First-principles data

PtRhWV in Pmmm, #47, substitutional Ni on the Pt site, substitution level 1/8 by r2SCAN meta-GGA -> energy of substitution 0.96 eV
HgCd2SSe2(100) surface in I-4m2, #119, 6.4-Å-thick slab by PBEsol+D3 -> theoretical VBM–CBM gap 1.31 eV
Mo3Ta2S5Se5 in Cm, #8, 2D sheet, 1 ML by rVV10 -> energy of cleavage 0.49 J m⁻²
BaSnS3 in Pm-3m by r2SCAN meta-GGA -> density of states N(E) averaged over approximately E_F ± 0.4 eV 0.390 states/eV per atom